Simulation summary

MnSe (manganese selenide) (space group R-3m), neutral manganese monovacancy, supercell of 28 atoms by PBE (remark: doubtful: the moment doesn't fit the electron count, so bands are partly filled on this k-mesh) -> net spin moment of the cell 3.843 μB, largest spin moment on one atom 4.035 μB
Al2GaN3 (space group P3m1), substitutional magnesium impurity at the aluminum site (site 1 of 4), 1 in every 16 substituted by r²SCAN+rVV10 (remark: doubtful: the moment doesn't fit the electron count, so bands are partly filled on this k-mesh) -> net spin moment of the cell 0.723 μB, largest spin moment on one atom 0.133 μB
half-Heusler VCoSb, neutral antimony monovacancy, supercell of 24 atoms by PBEsol -> net spin moment of the cell 2.817 μB, largest spin moment on one atom 1.647 μB
Mg2TiGeO6 (space group R3), neutral magnesium monovacancy (site 2 of 2), supercell of 40 atoms by PBEsol -> net spin moment of the cell 2 μB, largest spin moment on one atom 0.294 μB
cubic spinel zinc gallate, neutral gallium antisite on the zinc site, supercell of 28 atoms by HSE06 (remark: doubtful) -> net spin moment of the cell 0.500 μB, largest spin moment on one atom 0.099 μB
GeSc2SeTe3, neutral tellurium monovacancy (site 2 of 3) in a sheet, supercell of 28 atoms by PBEsol (remark: doubtful) -> net spin moment of the cell 0.414 μB, largest spin moment on one atom 0.039 μB
ScIn3O6 (space group R3), substitutional cadmium impurity at the indium site (site 2 of 3), Cd doping level: 16.7% by AM05 -> net spin moment of the cell 1 μB, largest spin moment on one atom 0.158 μB
CsCl-type CsH (space group Pm-3m), neutral H vacancy, 32-atom cell by PBE+D3(BJ) -> net spin moment of the cell 1.001 μB, largest spin moment on one atom 0.015 μB
ordered AlTe0.25Se0.5S0.25 (space group P3m1), substitutional germanium impurity at the aluminum site (site 4 of 4), biaxially strained by +0.75% in the ordered crystal's own (0001) plane, 1 out of 16 by PBEsol+D3(BJ) (remark: doubtful: the moment doesn't fit the electron count, so bands are partly filled on this k-mesh) -> net spin moment of the cell 0.771 μB, largest spin moment on one atom 0.075 μB
ordered In0.75Ga0.25Se0.5S0.5 (space group R3m), neutral sulfur antisite on the gallium site, 32-atom supercell, +2.4% in-plane biaxial strain, (0001)-oriented in the ordered crystal's frame by LDA (remark: doubtful) -> net spin moment of the cell 0.000 μB, largest spin moment on one atom 0.000 μB
α-silicon nitride (space group P31c), substitutional bismuth impurity at the silicon site (site 1 of 2), 1 in every 12 substituted by r²SCAN+D3(BJ) -> net spin moment of the cell 1 μB, largest spin moment on one atom 0.255 μB
YNbO4 (space group P2/c), Mo substituting for Nb, 1 in 4 by optB88-vdW -> net spin moment of the cell 1 μB, largest spin moment on one atom 0.719 μB
ordered Sr0.5Ca0.5F2 (space group P4/mmm), substitutional bismuth impurity at the calcium site, 1 in every 4 substituted by RPBE -> net spin moment of the cell 1 μB, largest spin moment on one atom 0.677 μB
cubic cesium lithium molybdate, substitutional magnesium impurity at the lithium site, 1 in every 4 substituted by HSE06 (remark: doubtful) -> net spin moment of the cell 1 μB
ScInNb2O8 (space group P2), neutral interstitial fluorine atom, supercell of 24 atoms by PBE -> net spin moment of the cell 1 μB, largest spin moment on one atom 0.458 μB
monoclinic HfO2 (space group P21/c), Bi substituting for Hf, 1 in 8 by r2SCAN -> net spin moment of the cell 1 μB, largest spin moment on one atom 0.163 μB
ordered Sn0.5GeSi1.5N4 (space group Pm), neutral germanium monovacancy (site 2 of 2), supercell of 28 atoms by PBE (remark: doubtful: the moment doesn't fit the electron count, so bands are partly filled on this k-mesh) -> net spin moment of the cell 2.537 μB, largest spin moment on one atom 0.550 μB
MoSSe (space group P3m1), substitutional bromine impurity at the selenium site (site 3 of 4), Br doping level: 8.33% by PBE+D3(BJ) (remark: doubtful) -> net spin moment of the cell 0.420 μB, largest spin moment on one atom 0.082 μB
calcite-type scandium borate, substitutional tin impurity at the scandium site, Sn doping level: 25% by PBE -> net spin moment of the cell 0.920 μB, largest spin moment on one atom 0.275 μB
Mg3ZnO4 (space group Cmmm), neutral Zn vacancy, 32-atom cell by PBE -> net spin moment of the cell 1.998 μB, largest spin moment on one atom 0.219 μB
ordered YGaAl0.5In0.5N3 (space group P1), neutral nitrogen monovacancy (site 6 of 6), supercell of 36 atoms by PBE -> net spin moment of the cell 1 μB, largest spin moment on one atom 0.077 μB
Cd2HgS3 (space group P3m1), substitutional copper impurity at the mercury site, 1 in every 4 substituted by PBE (remark: doubtful) -> net spin moment of the cell 0.444 μB, largest spin moment on one atom 0.147 μB
HfSnO4 (space group P-421m), neutral Hf vacancy, 48-atom cell by r2SCAN -> net spin moment of the cell 3.996 μB, largest spin moment on one atom 0.598 μB
Ga3P3H2 (space group R3m), Ge substituting for P (site 3 of 3), 1 in 12 by LDA (remark: doubtful: the moment doesn't fit the electron count, so bands are partly filled on this k-mesh) -> net spin moment of the cell 0.538 μB, largest spin moment on one atom 0.048 μB
Cd4Zn2S3Se3 (space group P3m1), neutral Cd vacancy (site 4 of 4), 36-atom cell by PBE (remark: doubtful: the moment doesn't fit the electron count, so bands are partly filled on this k-mesh) -> net spin moment of the cell 1.112 μB, largest spin moment on one atom 0.156 μB
ordered Hf0.5Ti0.5O2 (space group P21/m), substitutional fluorine impurity at the oxygen site (site 2 of 4), F doping level: 6.25% by PBE+U -> net spin moment of the cell 1 μB, largest spin moment on one atom 0.565 μB
CuNiS2 (space group P3m1), Mn substituting for Ni (site 3 of 3), 1 in 9 by PBEsol (remark: doubtful) -> net spin moment of the cell 1.75 μB
SnO2 (space group P3121), Ga substituting for Sn, 11.1% Ga by revTPSS -> net spin moment of the cell 1 μB, largest spin moment on one atom 0.203 μB
HfSiC2 (space group P3m1), substitutional antimony impurity at the silicon site (site 2 of 2), 1 in every 8 substituted by PBE -> net spin moment of the cell 1.007 μB, largest spin moment on one atom 0.081 μB
InAl2BP4 (space group P3m1), neutral aluminum monovacancy (site 2 of 2), supercell of 32 atoms by HSE06 (remark: doubtful) -> net spin moment of the cell 0.500 μB, largest spin moment on one atom 0.068 μB
ordered PbHf0.5Ti0.5O3 (space group I4mm), substitutional antimony impurity at the lead site, 1 in every 8 substituted by PBEsol (remark: doubtful: the moment doesn't fit the electron count, so bands are partly filled on this k-mesh) -> net spin moment of the cell 0.709 μB, largest spin moment on one atom 0.525 μB
ordered MgBr1.5I0.5 (space group P3m1), substitutional sulfur impurity at the iodine site, S doping level: 25% by PBE+D3(BJ) (remark: doubtful: the moment doesn't fit the electron count, so bands are partly filled on this k-mesh) -> net spin moment of the cell 0.558 μB, largest spin moment on one atom 0.143 μB